With r2SCAN+rVV10, we obtain for CsCdAl2As3 (Ama2) a bulk modulus K of 54 GPa.